AlCNb$_2$ MAX phase, r2SCAN structure / PBEsol / ballistic conductance per area (across the (0001) plane): 0.275 ×10¹⁵ S/m² / ballistic conductance per area (across the (10-10) plane): 0.665 ×10¹⁵ S/m² / ballistic conductance per area (across the (11-20) plane): 0.670 ×10¹⁵ S/m² / ballistic conductance per area (across the (10-11) plane): 0.657 ×10¹⁵ S/m²
hexagonal Ir$_5$La (P6/mmm, no. 191), r2SCAN structure / LAK / ballistic conductance per area (across the (0001) plane): 1.11 ×10¹⁵ S/m² / ballistic conductance per area (across the (10-10) plane): 0.803 ×10¹⁵ S/m² / ballistic conductance per area (across the (11-20) plane): 0.825 ×10¹⁵ S/m² / ballistic conductance per area (across the (10-11) plane): 1.05 ×10¹⁵ S/m²
CrB-type calcium monosilicide (Cmcm, no. 63), r2SCAN structure, axes c < a < b / PBEsol / ballistic conductance per area (across the (111) plane): 0.322 ×10¹⁵ S/m²
orthorhombic tantalum nickel selenide (Ta$_2$NiSe$_5$) (Cmcm, no. 63), r2SCAN structure, axes a < b < c / PBEsol (remark: without dispersion, so weakly bound layers or chains may lie too far apart) / ballistic conductance per area (across the (111) plane): 0.131 ×10¹⁵ S/m²
hexagonal BiIn$_2$ (P6$_3$/mmc, no. 194), r2SCAN structure / r2SCAN (remark: without dispersion, so weakly bound layers or chains may lie too far apart) / ballistic conductance per area (across the (0001) plane): 0.512 ×10¹⁵ S/m² / ballistic conductance per area (across the (10-10) plane): 0.517 ×10¹⁵ S/m² / ballistic conductance per area (across the (11-20) plane): 0.543 ×10¹⁵ S/m² / ballistic conductance per area (across the (10-11) plane): 0.558 ×10¹⁵ S/m²
orthorhombic Al$_2$Ca$_3$Si$_2$ (Immm, no. 71), r2SCAN structure, axes a < b < c / r2SCAN / ballistic conductance per area (across the (001) plane): 0.0628 ×10¹⁵ S/m² / ballistic conductance per area (across the (100) plane): 0.267 ×10¹⁵ S/m² / ballistic conductance per area (across the (010) plane): 0.216 ×10¹⁵ S/m² / ballistic conductance per area (across the (110) plane): 0.257 ×10¹⁵ S/m² / ballistic conductance per area (across the (101) plane): 0.261 ×10¹⁵ S/m² / ballistic conductance per area (across the (011) plane): 0.212 ×10¹⁵ S/m²
BaRu2Ge2 (Fddd), r2SCAN structure, axes a < b < c / LAK / ballistic conductance per area (across the (001) plane): 0.0838 ×10¹⁵ S/m² / ballistic conductance per area (across the (100) plane): 0.135 ×10¹⁵ S/m² / ballistic conductance per area (across the (010) plane): 0.172 ×10¹⁵ S/m² / ballistic conductance per area (across the (110) plane): 0.139 ×10¹⁵ S/m² / ballistic conductance per area (across the (101) plane): 0.126 ×10¹⁵ S/m² / ballistic conductance per area (across the (011) plane): 0.143 ×10¹⁵ S/m²
Y5Ni2Bi (I4/mcm), r2SCAN structure / LAK / ballistic conductance per area (across the (001) plane): 0.239 ×10¹⁵ S/m² / ballistic conductance per area (across the (100) plane): 0.247 ×10¹⁵ S/m² / ballistic conductance per area (across the (110) plane): 0.236 ×10¹⁵ S/m² / ballistic conductance per area (across the (101) plane): 0.253 ×10¹⁵ S/m² / ballistic conductance per area (across the (111) plane): 0.243 ×10¹⁵ S/m²
C49 zirconium disilicide / TASK (remark: not checked against measurements) / ballistic conductance per area (across the (001) plane): 0.364 ×10¹⁵ S/m² / ballistic conductance per area (across the (100) plane): 0.315 ×10¹⁵ S/m² / ballistic conductance per area (across the (010) plane): 0.200 ×10¹⁵ S/m² / ballistic conductance per area (across the (110) plane): 0.311 ×10¹⁵ S/m² / ballistic conductance per area (across the (101) plane): 0.334 ×10¹⁵ S/m² / ballistic conductance per area (across the (011) plane): 0.359 ×10¹⁵ S/m²
orthorhombic LaMgRh (Pnma, no. 62), r2SCAN structure, axes b < a < c / HSE06 / ballistic conductance per area (across the (001) plane): 0.199 ×10¹⁵ S/m² / ballistic conductance per area (across the (100) plane): 0.257 ×10¹⁵ S/m² / ballistic conductance per area (across the (010) plane): 0.349 ×10¹⁵ S/m² / ballistic conductance per area (across the (110) plane): 0.330 ×10¹⁵ S/m² / ballistic conductance per area (across the (101) plane): 0.254 ×10¹⁵ S/m² / ballistic conductance per area (across the (011) plane): 0.346 ×10¹⁵ S/m²
hexagonal AuLaSb (P6$_3$/mmc, no. 194), r2SCAN structure / r2SCAN (remark: without dispersion, so weakly bound layers or chains may lie too far apart; its Fermi surface is small, so slight doping could change this greatly) / ballistic conductance per area (across the (0001) plane): 0.0157 ×10¹⁵ S/m² / ballistic conductance per area (across the (10-10) plane): 0.0234 ×10¹⁵ S/m² / ballistic conductance per area (across the (11-20) plane): 0.0232 ×10¹⁵ S/m² / ballistic conductance per area (across the (10-11) plane): 0.0232 ×10¹⁵ S/m²
tetragonal Cu$_2$ScSi$_2$ (I4/mmm, no. 139), r2SCAN structure / r2SCAN / ballistic conductance per area (across the (001) plane): 0.388 ×10¹⁵ S/m² / ballistic conductance per area (across the (100) plane): 0.415 ×10¹⁵ S/m² / ballistic conductance per area (across the (110) plane): 0.401 ×10¹⁵ S/m² / ballistic conductance per area (across the (101) plane): 0.416 ×10¹⁵ S/m² / ballistic conductance per area (across the (111) plane): 0.399 ×10¹⁵ S/m²
half-Heusler MgPdSb (F-43m) / PBEsol (remark: not checked against measurements) / ballistic conductance per area (across the (001) plane): 0.662 ×10¹⁵ S/m² / ballistic conductance per area (across the (110) plane): 0.647 ×10¹⁵ S/m² / ballistic conductance per area (across the (111) plane): 0.679 ×10¹⁵ S/m² / ballistic conductance per area (mean over all planes): 0.663 ×10¹⁵ S/m²
YTe3 (Cmcm), r2SCAN structure, axes a < c < b / r2SCAN (remark: without dispersion, so weakly bound layers or chains may lie too far apart) / ballistic conductance per area (across the (001) plane): 0.487 ×10¹⁵ S/m² / ballistic conductance per area (across the (100) plane): 0.487 ×10¹⁵ S/m² / ballistic conductance per area (across the (010) plane): 0.0224 ×10¹⁵ S/m² / ballistic conductance per area (across the (110) plane): 0.480 ×10¹⁵ S/m² / ballistic conductance per area (across the (101) plane): 0.407 ×10¹⁵ S/m² / ballistic conductance per area (across the (011) plane): 0.481 ×10¹⁵ S/m²
orthorhombic NiTaTe$_2$ (Pmna, no. 53), r2SCAN structure, axes c < b < a / LAK (remark: without dispersion, so weakly bound layers or chains may lie too far apart) / ballistic conductance per area (across the (001) plane): 0.314 ×10¹⁵ S/m² / ballistic conductance per area (across the (100) plane): 0.107 ×10¹⁵ S/m² / ballistic conductance per area (across the (010) plane): 0.0775 ×10¹⁵ S/m² / ballistic conductance per area (across the (110) plane): 0.103 ×10¹⁵ S/m² / ballistic conductance per area (across the (101) plane): 0.266 ×10¹⁵ S/m² / ballistic conductance per area (across the (011) plane): 0.260 ×10¹⁵ S/m²
cubic Cu$_2$ZnZr (Fm$\bar{3}$m, no. 225), r2SCAN structure / LAK / ballistic conductance per area (across the (001) plane): 0.461 ×10¹⁵ S/m² / ballistic conductance per area (across the (110) plane): 0.486 ×10¹⁵ S/m² / ballistic conductance per area (across the (111) plane): 0.504 ×10¹⁵ S/m²